Simulation summary

Within r²SCAN shifted to the HSE06 gap, YWO4Br [C2/m] is found to have a refractive index along the b axis at 589 nm of 1.91, a refractive index (589 nm, 3° from c) of 2.02 and a n (λ = 589 nm, E nearly ⊥ bc) of 2.04.